| Formula | Symmetry | Case | Theory | Remark | Result |
|---|---|---|---|---|---|
| Zr3TiS8 | R-3m | - | PET-OMAD-S (machine-learned potential) | - | E$_{form}$ -1.51 eV per atom |
| NiFePt$_{2}$Ca$_{4}$N$_{2}$ | I4/mmm, no. 139 | +1.6% biaxial strain parallel to (001) | optB88-vdW | - | electronic density of states near the Fermi level (within about 0.2 eV) 0.344 states/eV per atom; spin polarization ratio near the Fermi energy -7.91 %; maximum local spin moment 1.681 μ_B |
| Nb2ZnC | P63/mmc | +2% biaxial strain in the (10-10) plane, other dimensions held | PET-OMat-S (machine-learned potential) | - | strain energy 11.32 meV atom⁻¹; average in-plane stress (tensile positive) 5.775 GPa |
| Zn$_{4}$CdSe$_{2}$Te$_{3}$ | R3m, no. 160 | - | Stillinger-Weber (force field) | - | lowest optical-branch frequency at the BZ center (negative for an imaginary mode) 33.09 cm-1 |
| FeIr3 | P4/mmm | - | LDA (VWN) | - | electronic density of states near the Fermi level (within about 0.4 eV) 1.125 states/eV per atom; maximum local spin moment 1.957 μ_B |
| V$_{2}$Ti$_{4}$CN | P$\bar{3}$m1, no. 164 | - | HSE | - | E$_{form}$ -0.63 eV per atom |
| In$_{2}$AuPd$_{5}$ | I4/mmm, no. 139 | - | r²SCAN | - | E$_{form}$ -0.48 eV per atom |
| Ga$_{3}$InN$_{3}$Sb | Pm, no. 6 | - | GGA-PBEsol | without LO-TO splitting | ω$_{max}$(Γ) 682 cm-1 |